Computed values

Compound  Symmetry  Case  Theory  Remark  Isotropic hyperfine coupling A_iso of the ⁷³Ge nucleus [MHz]  ⁷³Ge anisotropic hf coupling A_aniso (A∥ = A_iso + 2A_aniso) [MHz]
zinc-blende SiGe  F-43m  interstitial Mn, an ordered alloy, charge 0, spin 3/2, about C3v symmetry, nucleus: Ge with 4 Si at 2.40 to 2.48 Å and 1 Mn at 2.77 Å, 2.77 Å from the atom with the most spin, mean of 3 alike  PBEsol on HSE06 geometries  the ground state is unsure; the isotropic part lacks core polarization  -2.34  -0.78
germanium  -  magnesium at a substitutional site, at the measured lattice, charge -1, spin 1/2, about Cs symmetry, nucleus: Ge with 4 Ge at 2.45 Å, 3.89 Å from the atom with the most spin  r2SCAN on HSE06 geometries  not fully relaxed; probably depends on the cell's size; sensitive to the k-mesh; the isotropic part lacks core polarization  -3.56  -1.73
rutile germanium dioxide  -  oxygen vacancy adjacent to silicon substituting for germanium, charge +1, spin 1/2, about C2v symmetry, nucleus: Ge with 6 O at 1.87 to 1.91 Å, 3.42 Å from the atom with the most spin, mean of 4 alike  r2SCAN on HSE06 geometries  this charge is never the stable one; the isotropic part lacks core polarization  -12.8  -0.29